First-principles data

Crystal & System & Functional & Remark & Segregation energy from a substitutional site in bulk Cu (negative if bound) [eV] \\
\hline
Ga-doped Σ3 (112)[1$\bar{1}$0] symmetric tilt grain boundary of fcc Cu & substituting for Cu 2.5 Å from the boundary plane, one solute atom per 0.63 nm² & DFT-r2SCAN & this method missed its lab check & -0.02 \\